Calculated properties

We ran vdW-DF-cx on Ga5AlN3As3 (P31m) and found that its density of electronic states g(E) within roughly 0.4 eV on either side of the Fermi level is 0.129 states/eV per atom.